First-principles data

According to PET-OMat-S (machine-learned potential), Cu3Ag2Pd6 [R-3m] has a stiffness matrix element C44 of 43.05 GPa and a Poisson's ratio (Hill) of 0.340.